Within r2SCAN, an In atom (bonded to 5 O; 3.40 Å from the defect) at interstitial H (charge +1; as a hydroxyl; nearest metals In at 2.7 Å, In at 2.8 Å, Zn at 2.8 Å, In at 2.9 Å and In at 3.1 Å) in indium zinc oxide (amorphous, 2 In per 1 Zn) (remark: such values missed their lab check, which had only other elements; a learned potential made the glass) is found to have a quadrupole coupling C_Q of ¹¹⁵In of 278 MHz and a field-gradient asymmetry η of 0.57.
An In atom (bonded to 5 O; 3.63 Å from the defect) at interstitial H (charge -1; as H on metal; nearest metals In at 1.8 Å, In at 1.9 Å, Zn at 2.2 Å, Zn at 3.5 Å and In at 3.5 Å) in indium zinc oxide (amorphous, 5 In per 1 Zn) was studied in HSE06 on r2SCAN geometries (remark: such values missed their lab check, which had only other elements; a learned potential made the glass; usually not the lowest form at this charge), where its quadrupole coupling C_Q of ¹¹⁵In equals 344 MHz.